Relaxed structures from a DFT study of a free-standing (101) film of 5 cation layers cut from tetragonal (P42/nmc) HfO2; indexed on a 3.6 × 3.6 × 5.2 Å cell, with 4 H2O taken up on each face per 45 Å² cell

They can include metastable forms, forms that only their symmetry keeps from distorting, and reference structures, such as a clean host or a free molecule. Many lattices were held, and may come from another functional. Learned potentials proposed many of the starting structures, and made any amorphous part.

A film (16 H, 20 Hf and 48 O atoms), relaxed in r2SCAN+rVV10:
84
Lattice="7.1306 0 0 3.5653 6.2695 0 0 0 33.3" pbc="T T F"
H 0.694 0.213 6.989
O 0.368 0.216 7.892
H 1.131 0.569 8.477
H 3.515 5.067 8.554
H 6.244 1.407 8.798
O 3.129 4.273 9.029
H 9.298 4.391 8.994
H 2.716 1.811 9.111
O 2.171 1.087 9.445
O 5.708 1.831 9.483
H 7.069 6.265 9.708
H 5.566 3.335 9.902
O 7.786 5.823 10.221
O 5.454 4.122 10.527
O 8.778 3.422 10.909
O 0.168 0.023 10.972
Hf 5.403 1.014 11.307
Hf 3.473 4.265 11.298
Hf 1.652 1.398 11.46
O 3.705 2.103 11.478
Hf 7.175 4.411 11.683
O 6.873 2.319 12.111
O 8.954 5.469 12.415
O 5.97 5.975 12.465
O 4.093 4.043 13.255
O 1.816 2.05 13.592
O 5.149 1.453 13.774
O 7.23 4.275 13.829
Hf 6.983 2.259 14.292
Hf 5.328 5.379 14.323
O 7.173 0.142 14.449
Hf 3.532 2.488 14.534
Hf 8.751 5.698 14.456
O 3.341 0.292 15.088
O 5.391 3.519 15.371
O 2.321 4.023 15.441
O 7.628 2.067 16.259
O 5.371 0.11 16.575
O 3.618 2.32 16.725
O 5.113 5.769 16.698
Hf 3.398 0.313 17.241
Hf 8.868 3.411 17.301
Hf 5.156 3.729 17.398
O 7.146 4.459 17.415
Hf 7.076 0.517 17.531
O 3.33 4.589 18.062
O 1.821 1.543 18.349
O 5.849 2.066 18.401
O 4.044 0.109 19.217
O 5.352 4.417 19.54
O 7.155 0.356 19.697
O 8.672 3.818 19.673
Hf 5.279 1.455 20.253
Hf 3.404 4.61 20.253
Hf 1.584 1.772 20.363
O 3.561 2.497 20.359
Hf 7.057 4.836 20.478
O 6.884 2.629 21.007
O 8.922 5.86 21.309
O 2.234 0.101 21.352
O 4.047 4.371 22.24
O 1.779 2.536 22.539
O 5.071 1.882 22.626
O 7.141 4.658 22.664
Hf 6.937 2.656 23.155
Hf 5.251 5.778 23.228
O 7.107 0.569 23.276
Hf 8.655 6.121 23.292
Hf 3.452 2.786 23.576
O 3.304 0.65 23.852
O 5.333 3.874 24.339
O 9.451 4.519 24.438
O 7.488 2.452 25.188
H 5.57 3.862 25.271
H 9.801 4.9 25.251
H 0.957 0.977 25.435
O 1.387 0.066 25.521
O 5.39 0.729 25.468
H 8.197 3.004 25.538
H 6.18 1.278 25.64
H 4.603 1.327 25.689
O 3.421 2.382 25.672
H 2.288 0.333 25.766
H 3.532 3.091 26.311
